DFT results

With HISS, we obtain for an O vacancy with 2 N in place of 2 O beside it near the interface of amorphous HfO2 on amorphous In2O3 (0.0 Å into the amorphous HfO2 from interface 1) (remark: one site in one model; a lower state of another sort isn't counted; a lower structure may be missing; involves a charge at which two N have bonded as N2 or its anion; the defect moves or rebonds away from this site; an unsure charge correction; its depth differs with its charge; not checked against measurements) a ΔE of passivation exchanging atoms with molecular N2 and O2 (negative means exothermic), EF = midgap of amorphous In2O3 of 3.52 eV.